Simulation summary

## a-ZrO<sub>2</sub>–SiO<sub>2</sub>–SrO (60 mol% ZrO<sub>2</sub>, 27 mol% SiO<sub>2</sub>, 13 mol% SrO)
r2SCAN with HSE06's shift results
remark: a learned potential made the glass
calculated band gap energy by the Tauc method: 5.44 eV
refractive index (633 nm): 1.955

## a-Ga<sub>15</sub>Sb<sub>25</sub>Se<sub>60</sub> (at.%)
r2SCAN with HSE06's shift results
remark: a learned potential made the glass
refractive index (1550 nm): 3.074

## a-Y<sub>0.79</sub>Al<sub>0.21</sub>O<sub>1.35</sub>N<sub>0.1</sub>
r2SCAN with HSE06's shift results
remark: a learned potential made the glass
calculated band gap energy by the Tauc method: 4.22 eV
refractive index (633 nm): 1.986

## a-Ta<sub>2</sub>O<sub>5</sub>–ZrO<sub>2</sub>–HfO<sub>2</sub> (41.8 mol% Ta<sub>2</sub>O<sub>5</sub>, 39.7 mol% ZrO<sub>2</sub>, 18.4 mol% HfO<sub>2</sub>)
r2SCAN with HSE06's shift results
remark: a learned potential made the glass
calculated band gap energy by the Tauc method: 4.77 eV
refractive index (633 nm): 2.144

## a-As<sub>29</sub>Sb<sub>20</sub>Te<sub>51</sub> (at.%)
r2SCAN with HSE06's shift results
remark: a learned potential made the glass; this method failed a lab check: Tauc gap, between like materials
calculated band gap energy by the Tauc method: 0.654 eV

## a-SiO<sub>2</sub>–Na<sub>2</sub>O–La<sub>2</sub>O<sub>3</sub> (76.5 mol% SiO<sub>2</sub>, 14.2 mol% Na<sub>2</sub>O, 9.3 mol% La<sub>2</sub>O<sub>3</sub>)
r2SCAN+rVV10 results
remark: a learned potential made the glass
density: 3.053 g/cm³
Young's modulus (Y): 54.9 GPa
average cation coordination number: 4.70
average bond distance: 2.016 Å
formation energy per atom (E<sub>form</sub>): -3.00 eV/atom

## a-ZrO<sub>2</sub>–Al<sub>2</sub>O<sub>3</sub> (81 mol% ZrO<sub>2</sub>, 19 mol% Al<sub>2</sub>O<sub>3</sub>)
r2SCAN with HSE06's shift results
remark: a learned potential made the glass
calculated band gap energy by the Tauc method: 5.26 eV
refractive index (633 nm): 2.048

## a-La<sub>2</sub>O<sub>3</sub>–Al<sub>2</sub>O<sub>3</sub>–SiO<sub>2</sub>–TiO<sub>2</sub> (45 mol% La<sub>2</sub>O<sub>3</sub>, 21.7 mol% Al<sub>2</sub>O<sub>3</sub>, 18.3 mol% SiO<sub>2</sub>, 15 mol% TiO<sub>2</sub>)
HSE06 results
remark: a learned potential made the glass
calculated bandgap with tail states: 5.20 eV